Calculated properties

transition-state theory on r²SCAN+rVV10 run on clean Si(001)-(2×1) apart from the reaction site, reaction C2H5* → H* + C2H4(g) (β-hydride elimination; the group's β H atom goes to a surface Si atom that is two bonds from its site) at the two atoms of one dimer (Si-C2H5 and Si-H), 2.36 nm² cell (remark: not checked against measurements; a state with two lone dangling bonds may have a lower, spin-polarized form) finished: log10 of the rate constant of crossing the barrier in s⁻¹ (400 °C) = 0.2, log10 of the rate constant of crossing the barrier in s⁻¹ (600 °C) = 3.2, log10 of the rate constant of crossing the barrier in s⁻¹ (800 °C) = 5.1, log10 of the rate constant of crossing the barrier in s⁻¹ (1000 °C) = 6.4
rev-vdW-DF2 run on CH3CHCH adsorbed on Ir(111) (remark: some starts fell apart, so it may be short-lived) finished: net Bader charge on the adsorbate = -0.18 e, work function change on adsorption (one adsorbate per 1.03 nm²) = -0.54 eV, highest harmonic wavenumber of the adsorbate = 3007 cm-1